First-principles data

Compound & System & Functional & Remark & Result \\
\hline
polar orthorhombic (Pca21) Hf0.5Zr0.5O2 with Y on 6.25% of the cation sites and compensating vacancies on 1.56% of the O sites & (001) film at +2% biaxial strain, one quasi-random Hf15Zr15Y2O63 cell, uniform polarization reversal with oxygen crossing the cation planes, through Pbcm & r²SCAN+rVV10 & this method missed its lab check; real films switch at far lower fields & theoretical intrinsic coercivity from the steepest slope of the polarization-reversal path, forward 16.5 MV/cm; intrinsic E$_{c}$ from the steepest slope of the path (backward) 15.6 MV/cm \\
CH$_{3}$NC(CH$_{3}$)NCH(ads) on CoAl(110) with Al/Co termination & - & rev-vdW-DF2 & - & minimum bond length from adsorbed-species carbon to surface cobalt 1.90 Å; minimum bond length from adsorbed-species carbon to surface aluminum 2.40 Å; minimum bond length from adsorbed-species nitrogen to surface cobalt 1.96 Å; minimum bond length from adsorbed-species nitrogen to surface aluminum 2.02 Å; d$_{max}$(C-N) within the adsorbate 1.46 Å; C–C bond distance in the adsorbate 1.49 Å \\